Task: estimate the r2SCAN+SOC result for the (0001) facet of Au2Ga2Sb (gold gallium antimonide) [#194] (19.2-Å-thick slab).
Answer: surface formation energy 0.7 J/m^2

Q: What does DFT-PBEsol give for the Ga_Zn defect (4-fold site) in CrZnSF5 [#1] (1/4 substitution)?
A: The M_tot per cell is 13 μ_B and the largest local spin magnetic moment μ_spin is 2.506 μ_B.